Computed values

When a thin film exposing the (010) face of IrNiO₄ (~12 Å thick ({110} of the parent tetragonal lattice), outermost O replaced by N) is calculated with HSE06, the calculated band gap is 0.0 eV.
We ran GGA-PBEsol on Al₇C₄GeO₄ [C2/m] (large pair separation) (remark: doubtful) and found that its interaction energy of the pair (negative for attraction) is -0.824 eV.
When Ti2IrGe2 [P4/mnc] is calculated with PET-OMat-S (machine-learned potential), the bulk modulus is 147 GPa.
When the CoCuPt₂(11-20) surface [R3m] (t_film = 8.0 Å) is calculated with HSE06, the magnetic moment is 0.7 μB per atom.
When Nb9Te17Se [Cm] is calculated with AM05, the density of states within about 0.4 eV of the Fermi level is 0.471 states/eV per atom.
We ran MN15-L on a vanadium substitutional on Si in wurtzite carborundum (site fraction 1/18) and found that its net spin moment of the cell is 1 μB and its largest spin moment on one atom is 1.100 μB.
We ran LDA on the (110) surface of Ca2YZn3 [P4/mmm] (10.1 Å film) and found that its work function is 3.4 eV.
When Cu₂Hf₄LaN₈Y [Amm2] is calculated with vdW-DF-cx (remark: doubtful: it includes the strain energy of another functional's geometry), the energy of mixing from LaCuHf2N4 and YCuHf2N4 in the Cmcm structure is 3.392 meV/atom.
When a Ni substitutional on Zn (Ni_Zn) (site 2 of 2) in ordered Mg₀.₂₅Zn₀.₇₅O [C2/m] (16.7% Ni substitution) is calculated with GGA-PBEsol, the net spin moment of the cell is 2.016 μB and the largest spin moment on one atom is 1.541 μB.
When the Ir₂Ni(001) surface [Pnma] (t_film = 11.8 Å) is calculated with PET-OMat-S (machine-learned potential), the surface energy is 2.3 J/m².
When neutral Se on the Cu site (Se_Cu) (next to 1 Cu, 2 S, 2 Se and 2 Zr) in Cu₂SSeTeZr [P-1] (periodic cell with 24 atoms) is calculated with r2SCANh, the calculated widest gap near the Fermi level is 0.877 eV and the calculated gap between filled and empty levels is 0.000 eV.
We ran r2SCAN+rVV10 on the (100) surface of Cu2AlBS4 [I-4] (7.6 Å film) and found that its ionization energy is 5.7 eV.